PET-MAD-S 1.6+D3(BJ) (machine-learned potential) gives monoclinic Zn2MgCl6 in C2/m a maximum phonon frequency at Γ (simulation cell) of 336.5 cm^-1.
BEEF-vdW gives half-Heusler IrHfAs a maximum phonon frequency at Γ (simulation cell) of 203.4 cm^-1.
PET-MAD-S 1.6 (machine-learned potential) predicts that orthorhombic TiZrN in Cmmm has a maximum phonon frequency at Γ (simulation cell) of 573.2 cm^-1 and a mixing enthalpy with respect to Pnnm Zr2N and Pnnm Ti2N of 34.03 meV atom⁻¹.
PET-OMat-S (machine-learned potential) predicts that LuPd2Au in C2/m has a maximum phonon frequency at Γ (simulation cell) of 162.7 cm^-1.